Computed values

We ran RPBE//rev-vdW-DF2 on the dissociation of adsorbed NH3 to adsorbed NH2 and H on Rh(111) with 1.9 preadsorbed acetylacetonate ligands per nm² (1.57 nm² cell, acac: acetylacetonate) (remark: the clean surface's cell may differ in width) and found that its TS energy shift, covered minus clean surface, gas-referenced is 0.09 eV.

When hexafluorobutadiene adsorbed on amorphous InGaZnO4 with 6.9 OH per nm² (coverage 0.86 per nm², intact) is calculated with r2SCAN+rVV10 (remark: electrons probably enter the slab's conduction band, so it's sensitive to the cell and method; a lower structure may have been missed; one small patch, and a learned potential made the glass; the surface is metastable, as it has a lower form; a bond of the surface opens), the nonlocal dispersion contribution to the adsorption energy is -0.46 eV.